| Compound | Symmetry | Case | Theory | Nearest-neighbour Sc–Te distance, charge state 0 [Å] | off-center distance of the Sc dopant, charge state 0 [Å] |
|---|---|---|---|---|---|
| BiSbTe3 | P2/m | Sb-site Sc, alloy with an ordered atomic arrangement | r2SCAN+rVV10 | 2.97 | 0.17 |